Computed values

crystal  symmetry  system  method  result
hexagonal YMnCo4  P6_3mc  (11-22) surface plane  DFT-r2SCAN  surface energy 1.91 J m⁻²
Lu5Pb3Ge  C2/m  -  DFT-r2SCAN  net magnetic moment μ 0.00 μB/atom
trigonal Sc3Sb2S  P-3m1  (10-13) surface plane  DFT-r2SCAN  work function φ 3.64 eV
trigonal ScTiSbO6  P312  -  DFT-r2SCAN  crystal density 5.02 g/cm³; energy above the convex hull of competing phases 58 meV per atom; cohesive energy of the solid 5.90 eV atom⁻¹
AgMg2AlS4  I-42m  -  the Bethe-Salpeter equation (on r2SCAN's bands, from G0W0's gap)  calculated E_opt (lowest bright exciton, QP gap from G0W0) 4.12 eV
rhombohedral Ca5Sm2Rh  R-3m  (0001) surface plane  DFT-r2SCAN  work function φ 2.76 eV
tetragonal ZnBeS2  P-4m2  bands: hse06, direction: fastest, kelvin: 300, field: 100, length: 50  ensemble Monte Carlo (on r2SCAN's valleys corrected by HSE06)  MC-simulated electron mobility μn along the applied field 240 cm²/(V s)
monoclinic PbAs2Te4  C2/c  -  DFT-HSE06  calculated minimum vertical gap between the valence and conduction bands 1.14 eV
KZnGaAs2  Pnma  -  HSE06+D3  ΔHf -0.50 eV atom⁻¹
BaAg3AlSi  P-6m2  -  DFT-PBEsol  crystal density 6.90 g/cm³; energy above the convex hull of competing phases 138 meV per atom; total DOS at the Fermi energy 0.50 per eV per atom
cubic CoRuGa2  Fm-3m  -  DFT-r2SCAN  K0 186 GPa
triclinic YBi5Ti3MoO18  P1  -  DFT-r2SCAN  high-frequency dielectric constant ε∞ (r2SCAN) 6.02
rhombohedral ordered MnGe0.25Si0.75  R3  -  r2SCAN, with independent particles  k (film, λ = 193 nm) 2.77; index of refraction of the film at 193 nm 2.75; film thickness required to reach an optical density of 3 at 193 nm 36 nm
Cu4CdZnSn2S8  P-42m  -  DFT-r2SCAN  K0 74 GPa
tetragonal LiAgBeSiTe4  I-4  -  DD-RSH-CAM with spin-orbit coupling  calculated band gap 2.06 eV
rhombohedral ordered Ga0.5Al0.5O  R-3m  -  DFT-r2SCAN  calculated band gap 0.00 eV
monoclinic Bi2Ti2O7  Cc  -  DFT-r2SCAN  ΔHf -2.42 eV atom⁻¹
Ca3SiO  Pnma  -  DFT-r2SCAN  crystal density 2.63 g/cm³; energy above the convex hull of competing phases -26 meV per atom; cohesive energy of the solid 4.39 eV atom⁻¹
cubic ScTiNi2  Fm-3m  -  DFT-r2SCAN  average volume per atom 14.4 Å³/atom
monoclinic Zn3BeSi2O8  C2  -  derived from first-order quasi-harmonic phonons in HSE06 (with r2SCAN's k-mesh correction)  HSE06 thermoelastic relaxation strength Δ at room temperature 2.11 parts per thousand
Sc3Os3Ge2B  P-62m  -  DFT-r2SCAN  net magnetic moment μ 0.00 μB/atom
tetragonal MgTlSb  P4/nmm  -  r2SCAN+rVV10  net magnetic moment μ 0.00 μB/atom
monoclinic Cs3AlSb2  P2_1/c  -  r2SCAN+rVV10  ΔHf -0.58 eV atom⁻¹
monoclinic AgHg2AlTe4  Pc  -  DFT-HSE06  calculated band gap 0.98 eV